tetragonal MgLu2S4 (I-42d)
functional: PBE+D3
remark: doubtful: it includes the strain energy of another functional's geometry
energy relative to the I41/amd structure: 57.29 meV/atom

orthorhombic Zr2Nb3CN4 (Immm), -3% biaxial strain in the (001) plane
functional: PBE
calculated band gap: 0.00 eV

quaternary Heusler VMnCoAl
functional: PBE
volume: 11.8 Å³ per atom

hexagonal LaCo3Si2 (P6/mmm)
functional: PBEsol
calculated band gap: 0.00 eV

CaC2-type strontium carbide, +1.5% uniaxial strain along [110]
functional: PBE
energy relative to the unstrained cell: 0.643 meV/atom
uniaxial stress, positive in tension: 1.178 GPa

rock-salt SrS (Fm-3m)
functional: PBEsol
hole mass (harmonic mean over directions): 0.500 m_e

WSeTe, freestanding sheet, +1% uniaxial strain along a shortest lattice vector
functional: PBEsol
electron affinity: 3.48 eV

orthorhombic TaMo (Cmmm), -0.8% biaxial strain in the (001) plane
functional: EAM (force field)
volume: 16.5 Å³ per atom